First-principles data

Calculations on monoclinic O3SnTa [No. 5] ((100)-plane biaxial strain: +1.6%) with r2SCAN yield a distance from tantalum to the furthest atom in its first coordination sphere of 2.026 angstrom and an ε_zz (z normal to the (100) plane) of -1.372 %.
Calculations on monoclinic Ag4Au5Pd [No. 10] with PET-OMat-S (machine-learned potential) yield a bulk modulus B_0 of 115 GPa.
Calculations on tetragonal Au4W [No. 87] with SevenNet-l3i5 (machine-learned potential) yield a mean atomic volume of 17.6 A^3/atom.
With HSE06, we obtain for orthorhombic Ag2NbV3W2 [No. 25] (pressure: 3 GPa) a calculated electronic band gap of 0.00 eV.
Calculations on MgCd3SeTe3 [P3m1] (-1.2% biaxial strain in the (0001) plane) with PBEsol yield a mean atomic volume of 32.0 A^3/atom.
With PBEsol, we obtain for tetragonal NiO6SnY2 [No. 123] a density of states within about 0.2 eV of the Fermi energy of 0.198 states/eV per atom and a spin polarization near the Fermi level of 14.47 %.
With evGW0@PBEsol, we obtain for LiAgAl2Sn2Se8 [Imm2] (+1.5% uniaxial strain along [001]) a calculated electronic band gap of 0.66 eV.
With HLE17, we obtain for PbBi2O6 [P-31m] a harmonic mean of the directional hole effective masses of 0.706 m_e.
Calculations on monoclinic As2O8PbTi [No. 12] with SCAN yield an electron effective mass m* of 1.26 m_e.
With PBEsol, we obtain for orthorhombic Cu2Ir [No. 63] a mean atomic volume of 12.4 A^3/atom.
With HSE06, we obtain for trigonal CHo2N2O2 [No. 164] (remark: doubtful: the cells may be in different spin or electronic states, so their differences needn't come from the stated change) a harmonic mean of the directional hole effective masses of 2.870 m_e and a maximum local spin moment of 3.946 Bohr magnetons.
With HSE06, we obtain for monoclinic S8Sn2TiW [No. 12] a density of states within about 0.4 eV of the Fermi energy of 0.286 states/eV per atom.
With LDA, we obtain for orthorhombic Co4FePd [No. 25] (remark: doubtful) a magnetocrystalline anisotropy per atom (positive favours an easy axis over an easy plane) of 0.007 meV atom⁻¹ and a magneto-crystalline anisotropy energy (MAE) per volume (positive values favour an easy axis) of 0.108 MJ/m³.
Calculations on TiP-type AsHf (+3% (0001) biaxial strain, out-of-plane dimension fixed) with PET-OMat-S (machine-learned potential) yield an elastic strain energy of 27.27 meV atom⁻¹ and an average in-plane stress (tensile positive) of 6.778 GPa.
With r2SCAN, we obtain for monoclinic Al6Co2Cu3Ni [No. 6] a mean atomic volume of 12.1 A^3/atom.
Calculations on orthorhombic Hf2O6PbSr [No. 44] ((100)-plane biaxial strain: -1.5%) with r2SCAN yield a threshold energy for strong absorption (10 per micrometer) of 4.424 eV, a reflectivity R(λ = 589 nm) of 15.22 %, a refractive index at 589 nm of 2.279, an extinction coefficient k at 589 nm of 0.000, a refractive index at 193 nm of 2.640 and an extinction coefficient k at 193 nm of 1.290.